| Crystal | System | Method | Remark | Integrated IR absorption intensity per cell, polarised along the surface normal [km/mol] |
|---|---|---|---|---|
| Q³ α-cristobalite SiO2(101) surface (4.9 SiOH nm⁻²) | band of the O-H stretch of weakly hydrogen-bonded OH bonded to Si (the higher in wavenumber of 2 such; one mode per cell) at the reacting site after the step O-Hf(C5H5)(OH)2* + H2O → O-Hf(OH)3* + CpH (earlier: HfCp(NMe2)3 binds at O-H and loses NMe2 as HNMe2, then H2O replaces the grafted group's NMe2 with OH, releasing HNMe2 (twice)), 1.6 nm² per periodic cell | GGA-PBEsol | not checked against measurements; the product may have lower forms | 0.3 |